Simulation summary

1. pristine (110) facet of Nb, ordered monolayer of the carboxylic acid C19H38O2 (R-COOH → RCOO* + ½ H2, R = octadecyl), packing density 5.21 molecules/nm², 2 per supercell: r2SCAN+rVV10 on rev-vdW-DF2 geometries (remark: this kind of calculation missed its lab check; such changes were mostly too negative; a carboxylate has bent over, and binds through its carbon too) change in work function after coating (Δφ) -1.25 eV
2. bare Ir(111), ordered monolayer of the amine C12H27N (R-NH2 → RNH2*, R = dodecyl), 3.93 molecules per nm², 1 per cell: optB88-vdW on rev-vdW-DF2 geometries (remark: this kind of calculation missed its lab check; such changes were mostly too negative; noisy by about 0.05 eV) change in work function after coating (Δφ) -3.09 eV
3. bare Cu(100), ordered monolayer of the amine C6H7N (R-NH2 → RNH2*, R = phenyl), 3.94 molecules per nm², 2 per cell: r2SCAN+rVV10 on rev-vdW-DF2 geometries (remark: this kind of calculation missed its lab check; such changes were mostly too negative; not every molecule is bonded to the surface) change in work function after coating (Δφ) -1.20 eV
4. bare hexagonal La2O3(0001), ordered monolayer of the sulfonic acid C4H10O3S (R-SO3H → RSO3* + H*, R = butyl, H* on a surface anion), 2.99 molecules per nm², 2 per cell: r2SCAN+rVV10 on rev-vdW-DF2 geometries (remark: this kind of calculation missed its lab check; such changes were mostly too negative; includes a rearrangement of the surface) work function change upon coating (vacuum level shift, no band bending) -1.32 eV
5. bare rutile TiO₂(110), ordered monolayer of the carboxylic acid C7H6O2 (R-COOH → RCOO* + H*, R = phenyl, H* on a surface anion), packing density 5.23 molecules/nm², 2 per supercell: rev-vdW-DF2 (remark: this kind of calculation missed its lab check; sensitive to the slab's thickness; such changes were mostly too negative; not every molecule is bonded to the surface; protons moved, so the layer isn't quite the equation's product) work function change upon coating (vacuum level shift, no band bending) -2.45 eV
6. pristine (111) facet of Rh, ordered monolayer of the phosphonic acid C11H25O4P (R-PO(OH)2 → RPO3H* + ½ H2, R = 11-hydroxyundecyl), packing density 4.6 molecules/nm², 2 per supercell: BEEF-vdW on rev-vdW-DF2 geometries (remark: this kind of calculation missed its lab check; such changes were mostly too negative) change in work function after coating (Δφ) -1.46 eV
7. clean α-Al₂O₃(0001) surface, ordered monolayer of the thiol C18H38S (R-SH → RS* + H*, R = octadecyl, H* on a surface anion), packing density 3.41 molecules/nm², 2 per supercell: BEEF-vdW on rev-vdW-DF2 geometries (remark: this kind of calculation missed its lab check; such changes were mostly too negative) work function change upon coating (vacuum level shift, no band bending) 1.07 eV
8. pristine (111) facet of Al, ordered monolayer of the carboxylic acid C12H22O2 (R-COOH → RCOO* + ½ H2, R = undec-10-enyl), packing density 4.84 molecules/nm², 1 per supercell: BEEF-vdW on rev-vdW-DF2 geometries (remark: this kind of calculation missed its lab check; such changes were mostly too negative; a thicker slab binds a little more weakly) change in work function after coating (Δφ) -1.30 eV